DFT results

formula	case	theory	remark	result
amorphous indium gallium oxide with an atomic In:Ga ratio of 1:1	In atom (bonded to 5 O and 1 H; to 5 O without the defect; 2.13 Å from the defect) at an O vacancy holding two H (charge 0; as two H on metals; the missing O was bonded to 1 In and 2 Ga; nearest metals Ga at 1.9 Å, Ga at 2.0 Å, In at 2.2 Å, In at 3.2 Å and Ga at 3.2 Å)	LAK on r2SCAN geometries	such values missed their lab check, which had only other elements; a learned potential made the glass	C_Q(¹¹⁵In) -152 MHz
amorphous In-Ga-Zn oxide (In:Ga:Zn = 2:2:1)	In atom (with a share of the trapped electrons; neighbours O at 2.16, 2.17, 2.26 and 2.27 Å; nearest metal In at 2.79 Å; 3.98 Å from the defect) at interstitial H (charge -1; as a hydroxyl; nearest metals Zn at 2.4 Å, Zn at 2.5 Å, In at 2.8 Å, In at 2.9 Å and In at 2.9 Å)	HSE06 on r2SCAN geometries	such values missed their lab check, which had only other elements; a learned potential made the glass; metals trap two of the electrons, and in HSE06 such forms are almost never as stable as charge +1; includes a lasting rearrangement of the glass; the sign means little, as η is near 1	C_Q(¹¹⁵In) -288 MHz; ηQ 0.92
amorphous In-Ga-Zn oxide (In:Ga:Zn = 5:1:3)	In atom (bonded to 5 O and 1 H; to 6 O without the defect; 2.06 Å from the defect) at an O vacancy holding two H (charge 0; as two H on metals; the missing O was bonded to 2 In and 1 Zn; nearest metals In at 2.1 Å, In at 2.1 Å, Zn at 2.2 Å, In at 3.2 Å and Zn at 3.2 Å)	LAK on r2SCAN geometries	such values missed their lab check, which had only other elements; a learned potential made the glass	C_Q(¹¹⁵In) -159 MHz
a-In–Ga–Zn–O with cation ratio In:Ga:Zn = 3:1:2	In atom (bonded to 6 O at 2.11 to 2.29 Å), defect-free, quenched sample 6	DFT-r2SCAN	such values missed their lab check, which had only other elements; a learned potential made the glass	C_Q(¹¹⁵In) -182 MHz; ηQ 0.61
amorphous indium gallium oxide with an atomic In:Ga ratio of 3:1	In atom (with a share of the trapped electrons; neighbours O at 2.08, 2.10, 2.19, 2.27 and 2.38 Å; nearest metal In at 3.05 Å; 5.49 Å from the defect) at interstitial H (charge -1; as a hydroxyl; nearest metals In at 2.6 Å, Ga at 2.6 Å, In at 2.8 Å, In at 2.8 Å and In at 3.1 Å)	HSE06 on r2SCAN geometries	such values missed their lab check, which had only other elements; a learned potential made the glass; it may ionize in a larger cell; metals trap two of the electrons, and in HSE06 such forms are almost never as stable as charge +1; includes a lasting rearrangement of the glass	C_Q(¹¹⁵In) -244 MHz; ηQ 0.67
a-In–Ga–Zn–O with cation ratio In:Ga:Zn = 1:3:6	In atom (bonded to 5 O; to 6 O without the defect; 2.58 Å from the defect) at interstitial H (charge +1; as a hydroxyl; nearest metals Ga at 2.3 Å, Zn at 2.5 Å, In at 2.6 Å, In at 2.9 Å and Ga at 2.9 Å)	DFT-r2SCAN	such values missed their lab check, which had only other elements; a learned potential made the glass	C_Q(¹¹⁵In) 201 MHz; ηQ 0.40
InGaZnO4 in a low-density amorphous state at 5.53 g/cm³	In atom (with a share of the trapped electrons; neighbours O at 2.15, 2.16, 2.21 and 2.23 Å; nearest metal In at 2.89 Å; 2.04 Å from the defect) at an O vacancy (charge 0; the missing O was bonded to 2 In and 1 Ga; nearest metals In at 1.9 Å, In at 2.0 Å, Ga at 2.9 Å, Zn at 3.9 Å and Zn at 4.0 Å)	DFT-r2SCAN	such values missed their lab check, which had only other elements; a learned potential made the glass	C_Q(¹¹⁵In) 222 MHz; ηQ 0.70
amorphous In-Ga-Zn oxide (In:Ga:Zn = 10:1:1)	In atom (bonded to 5 O; 3.12 Å from the defect) at interstitial H (charge +1; as a hydroxyl; nearest metals In at 2.6 Å, In at 2.6 Å, Ga at 2.7 Å, In at 3.1 Å and Zn at 3.2 Å)	DFT-r2SCAN	such values missed their lab check, which had only other elements; a learned potential made the glass	C_Q(¹¹⁵In) 116 MHz; ηQ 0.09
a-In–Ga–Zn–O with cation ratio In:Ga:Zn = 4:1:1	In atom (bonded to 6 O at 2.06 to 2.48 Å), defect-free, quenched sample 1	DFT-r2SCAN	such values missed their lab check, which had only other elements; a learned potential made the glass	C_Q(¹¹⁵In) 306 MHz; ηQ 0.20
amorphous indium zinc oxide with an atomic In:Zn ratio of 1:3	In atom (with a share of the trapped electrons; neighbours O at 2.14, 2.20, 2.20, 2.23 and 2.31 Å; nearest metal Zn at 3.02 Å; 4.45 Å from the defect) at interstitial H (charge -1; as a hydroxyl; nearest metals Zn at 2.3 Å, Zn at 2.4 Å, In at 2.7 Å, Zn at 2.7 Å and Zn at 2.8 Å)	HSE06 on r2SCAN geometries	such values missed their lab check, which had only other elements; a learned potential made the glass; it may ionize in a larger cell; metals trap two of the electrons, and in HSE06 such forms are almost never as stable as charge +1	C_Q(¹¹⁵In) -154 MHz; ηQ 0.38
amorphous indium gallium oxide with an atomic In:Ga ratio of 1:5	In atom (with a share of the trapped electrons; neighbours O at 2.14, 2.26, 2.36 and 2.56 Å; nearest metal Ga at 2.58 Å; 4.13 Å from the defect) at interstitial H (charge -1; as a hydroxyl; nearest metals Ga at 2.6 Å, Ga at 2.6 Å, Ga at 2.7 Å, Ga at 2.8 Å and Ga at 2.8 Å)	HSE06 on r2SCAN geometries	such values missed their lab check, which had only other elements; a learned potential made the glass; metals trap two of the electrons, and in HSE06 such forms are almost never as stable as charge +1; includes a lasting rearrangement of the glass	C_Q(¹¹⁵In) -395 MHz; ηQ 0.34
a-In–Ga–Zn–O with cation ratio In:Ga:Zn = 2:1:1	In atom (bonded to 6 O at 2.07 to 2.42 Å), defect-free, quenched sample 6	r2SCAN with semicore states	such values missed their lab check, which had only other elements; a learned potential made the glass	C_Q(¹¹⁵In) 332 MHz
amorphous indium gallium oxide with an atomic In:Ga ratio of 2:1	In atom (neighbours O at 2.12, 2.13, 2.18, 2.22 and 2.28 Å; H at 1.95 Å; nearest metal Ga at 2.95 Å; 1.95 Å from the defect) at an O vacancy holding two H (charge 0; as two H on metals; the missing O was bonded to 4 In; nearest metals In at 2.1 Å, In at 2.2 Å, In at 2.6 Å, In at 2.6 Å and In at 3.5 Å)	LAK on r2SCAN geometries	such values missed their lab check, which had only other elements; a learned potential made the glass	C_Q(¹¹⁵In) 216 MHz; ηQ 0.71
amorphous indium zinc oxide with an atomic In:Zn ratio of 5:1	In atom (bonded to 6 O at 2.05 to 2.59 Å), defect-free, quenched sample 1	LAK on r2SCAN geometries	such values missed their lab check, which had only other elements; a learned potential made the glass	C_Q(¹¹⁵In) 249 MHz
In2O3 in the amorphous state	In atom (with a share of the trapped electrons; neighbours O at 2.07, 2.13, 2.14 and 2.40 Å; nearest metal In at 2.85 Å; 2.9 Å from the defect) at interstitial H (charge -1; as a hydroxyl; nearest metals In at 2.7 Å, In at 2.8 Å, In at 2.9 Å, In at 3.0 Å and In at 3.1 Å)	DFT-r2SCAN	such values missed their lab check, which had only other elements; a learned potential made the glass; it may ionize in a larger cell; metals trap two of the electrons, and in HSE06 such forms are almost never as stable as charge +1	C_Q(¹¹⁵In) 342 MHz; ηQ 0.35
amorphous indium zinc oxide with an atomic In:Zn ratio of 1:2	In atom (bonded to 5 O at 2.05 to 2.23 Å), defect-free, quenched sample 1	DFT-r2SCAN	such values missed their lab check, which had only other elements; a learned potential made the glass	C_Q(¹¹⁵In) 116 MHz; ηQ 0.14
amorphous In-Ga-Zn oxide (In:Ga:Zn = 2:1:2)	In atom (bonded to 5 O; 2.67 Å from the defect) at interstitial H (charge -1; as H on metal; nearest metals Zn at 1.5 Å, Zn at 1.9 Å, Zn at 2.3 Å, In at 2.7 Å and Zn at 3.3 Å)	HSE06 on r2SCAN geometries	such values missed their lab check, which had only other elements; a learned potential made the glass; usually not the lowest form at this charge; includes a lasting rearrangement of the glass	C_Q(¹¹⁵In) -327 MHz
a-In–Ga–Zn–O with cation ratio In:Ga:Zn = 1:1:2	In atom (bonded to 5 O; to 6 O without the defect; 3.61 Å from the defect) at interstitial H (charge -1; as a hydroxyl; nearest metals Ga at 2.5 Å, In at 2.7 Å, Ga at 2.8 Å, In at 3.0 Å and Zn at 3.1 Å)	HSE06 on r2SCAN geometries	such values missed their lab check, which had only other elements; a learned potential made the glass; the structure isn't a minimum in HSE06; metals trap two of the electrons, and in HSE06 such forms are almost never as stable as charge +1; includes a lasting rearrangement of the glass	C_Q(¹¹⁵In) 280 MHz
a-In–Ga–Zn–O with cation ratio In:Ga:Zn = 3:1:1	In atom (bonded to 4 O and 1 H; to 5 O without the defect; 1.91 Å from the defect) at an O vacancy holding one H (charge +1; as H on metal; the missing O was bonded to 1 In and 3 Zn; nearest metals In at 2.0 Å, Zn at 2.1 Å, Zn at 2.2 Å, Zn at 2.7 Å and Zn at 3.2 Å)	DFT-r2SCAN	such values missed their lab check, which had only other elements; a learned potential made the glass	C_Q(¹¹⁵In) 83 MHz; ηQ 0.25
amorphous indium zinc oxide with an atomic In:Zn ratio of 2:1	In atom (bonded to 5 O; to 6 O without the defect; 3.79 Å from the defect) at interstitial H (charge -1; as a hydroxyl; nearest metals Zn at 2.5 Å, Zn at 2.6 Å, In at 2.6 Å, In at 2.6 Å and In at 2.8 Å)	DFT-r2SCAN	such values missed their lab check, which had only other elements; a learned potential made the glass; it may ionize in a larger cell; metals trap two of the electrons, and in HSE06 such forms are almost never as stable as charge +1; includes a lasting rearrangement of the glass	C_Q(¹¹⁵In) 228 MHz; ηQ 0.64
amorphous In-Ga-Zn oxide (In:Ga:Zn = 1:3:2)	In atom (bonded to 5 O at 2.02 to 2.27 Å), defect-free, quenched sample 5	DFT-r2SCAN	such values missed their lab check, which had only other elements; a learned potential made the glass	C_Q(¹¹⁵In) -324 MHz; ηQ 0.66
a-In–Ga–Zn–O with cation ratio In:Ga:Zn = 4:2:3	In atom (bonded to 5 O at 2.12 to 2.36 Å), defect-free, quenched sample 5	HSE06 on r2SCAN geometries	such values missed their lab check, which had only other elements; a learned potential made the glass	C_Q(¹¹⁵In) 283 MHz
a-In–Ga–Zn–O with cation ratio In:Ga:Zn = 5:1:6	In atom (bonded to 6 O; to 5 O without the defect; 3.75 Å from the defect) at an O vacancy (charge 0; the missing O was bonded to 3 In; nearest metals In at 1.3 Å, In at 2.2 Å, In at 3.0 Å, Zn at 3.3 Å and In at 3.3 Å)	LAK on r2SCAN geometries	such values missed their lab check, which had only other elements; a learned potential made the glass; includes a lasting rearrangement of the glass	C_Q(¹¹⁵In) 193 MHz
amorphous In-Zn oxide (In:Zn = 1:1)	In atom (bonded to 5 O; to 6 O without the defect; 3.88 Å from the defect) at an O vacancy (charge +2; the missing O was bonded to 4 In; nearest metals In at 1.8 Å, In at 2.3 Å, In at 2.7 Å, In at 2.7 Å and In at 3.4 Å)	HSE06 on r2SCAN geometries	such values missed their lab check, which had only other elements; a learned potential made the glass; the structure isn't a minimum in HSE06; includes a lasting rearrangement of the glass	C_Q(¹¹⁵In) -126 MHz
a-In–Ga–Zn–O with cation ratio In:Ga:Zn = 2:1:3	In atom (bonded to 5 O; 3.55 Å from the defect) at an O vacancy (charge 0; the missing O was bonded to 1 In, 1 Ga and 2 Zn; nearest metals Zn at 1.7 Å, In at 1.7 Å, Ga at 2.0 Å, Zn at 2.4 Å and Zn at 3.5 Å)	LAK on r2SCAN geometries	such values missed their lab check, which had only other elements; a learned potential made the glass; it may ionize in a larger cell; includes a lasting rearrangement of the glass; the sign means little, as η is near 1	C_Q(¹¹⁵In) 182 MHz